Calculated properties

r²SCAN ΔSCF on r²SCAN+rVV10 geometries predicts that an O atom (bonded to H and O, and to Cu of the surface; one of 2 alike) of intact adsorbed H2O2 on bare Cu(100) (coverage 0.99 per nm²) (remark: at best metastable, as a reacted form is lower) has an E<sub>B</sub>(O 1s) (E<sub>F</sub> = 0, calibrated to one experimental line) of 532.30 eV.

binary-encounter-Bethe (BEB) theory on G0W0 levels//ωB97X-D3(BJ) gives gaseous HfF(OH)2 (name: fluorodihydroxohafnium) (remark: not checked against measurements) a total cross section for ionization by electron impact at 50 eV of 9.05 Å², a total cross section for ionization by electron impact at 70 eV of 9.86 Å², a total cross section for ionization by electron impact at 100 eV of 9.95 Å², a total cross section for ionization by electron impact at 200 eV of 8.41 Å², a total cross section for ionization by electron impact at 500 eV of 5.22 Å² and a total cross section for ionization by electron impact at 1000 eV of 3.24 Å².